- Ba2LaNbO6 (space group C2/m), -2% biaxial strain in the (001) plane: RPBE (remark: doubtful) CBM effective mass 0.79 m0
- orthorhombic KYHf2O6 (space group Amm2): DFT (PBE) CBM effective mass 1.20 m0
- rhombohedral ReLi2Cl6 (space group R-3): rVV10 (remark: not the ground state; doubtful) CBM effective mass 2.23 m0
- Ca4BiI5 (space group I4/mmm): PBE+D3(BJ) CBM effective mass 0.40 m0
- GeSiN2O (space group Cc), +1.5% biaxial strain in the (100) plane, other dimensions held: DFT-LDA CBM effective mass 0.46 m0
- tetragonal NaInTe2 (space group I4/mcm): DFT (PBEsol) CBM effective mass 0.21 m0
- triclinic TiSi2GeO8 (space group P-1), at 8 GPa: GLLB-SC (remark: doubtful) CBM effective mass 2.18 m0
- Sn5S9Se, 2D form, +2% biaxial strain in its plane: DFT (PBEsol) (remark: doubtful) CBM effective mass 0.37 m0
- monoclinic InGaAl2O6 (space group Cm), +3% biaxial strain in the (010) plane, other dimensions held: DFT-LDA CBM effective mass 0.28 m0
- tetragonal CsRbAu2 (space group P4/mmm): PBEsol+D3(BJ) (remark: doubtful) CBM effective mass 0.26 m0
- rhombohedral Sb2S3 (space group R-3m): PBE+D3(BJ) (remark: doubtful: the gap is so narrow that the bands may be inverted) CBM effective mass 0.17 m0
- monoclinic TiSiC2 (space group Cm), +2.4% biaxial strain in the (001) plane, other dimensions held: r2SCAN meta-GGA (remark: doubtful) CBM effective mass 0.66 m0